Computed values

When MnRb2SiS4 in Fddd is calculated with r2SCAN+rVV10, the B0 is 20 GPa.